triclinic AlFe<sub>3</sub>Na<sub>4</sub>O<sub>8</sub> (space group No. 1) | r2SCAN+U | mean Bader basin volume (Na) 8.8 Å³ | mean Bader basin volume (Fe) 9.9 Å³ | mean Bader basin volume (Al) 3.6 Å³ | mean Bader basin volume (O) 18.0 Å³